Simulation summary

ordered Cd0.5Zn0.5Se (P3m1) was studied in Stillinger-Weber (force field), where its relative total energy (P-4m2 phase taken as zero) equals 5.67 meV per atom.

Ta2O5 (Cmmm) (+2% uniaxial strain along [010]) was studied in PET-OMAD-S (machine-learned potential) (remark: without LO-TO splitting), where its highest-frequency Γ mode without LO–TO splitting equals 797 1/cm.

ordered Ga0.6Al0.4Sb (R3m) was studied in PBE+D4, where its average electron effective mass equals 0.03 m_e.

Within MACE-MPA-0 (machine-learned potential), MgHfO3 (Cmce) is found to have a polycrystalline shear modulus in the Voigt-Reuss-Hill approximation of 71.00 GPa, a VRH-averaged elastic modulus E of 178.0 GPa, a Hill-averaged Poisson ratio of 0.253, a longitudinal sound speed in the polycrystalline material of 5.661 km/s, an aggregate shear-wave velocity VS of 3.255 km/s and a Debye temperature from elastic wave velocities of 464.6 K.

NbTi3Si4 (Pmmm) was studied in GGA-PBEsol, where its volume equals 14.5 Å^3/atom.

Within GGA-PBE, SmPrV4Ge4 (P4/mmm) is found to have a ΔEf of -0.51 eV/atom.

IrRh2Al3 (C2/m) (-3.6% biaxial strain in the (001) plane, other dimensions held) was studied in PET-OMat-S (machine-learned potential), where its strain energy equals 58.60 meV per atom and its average in-plane normal stress (+ tensile, − compressive) equals -21.27 GPa.

Within GGA-PBEsol, PaIr3 (Pm-3m) (+1.2% (001) biaxial strain) is found to have a density of states within about 0.2 eV of the Fermi energy of 0.478 states/eV per atom, a ⟨vF⟩ of 6.217 10⁵ m/s, a strain energy of 6.720 meV per atom and an average in-plane normal stress (+ tensile, − compressive) of 5.333 GPa.

Within LDA, Ta2Nb2MoC5 (R-3m) is found to have a volume of 10.7 Å^3/atom.

Within TPSS, Al2TeSe (P4/mmm) (on the lattice of In2TeSe) (remark: doubtful) is found to have a density of states within about 0.2 eV of the Fermi energy of 0.534 states/eV per atom and a ⟨vF⟩ of 6.655 10⁵ m/s.

Within MACE-MPA-0 (machine-learned potential), TlAlZr2O6 (Amm2) is found to have a volume of 18.8 Å^3/atom.

Within GGA-PBE, InAl2As3 (I-4m2) is found to have a theoretical band gap of 1.06 eV.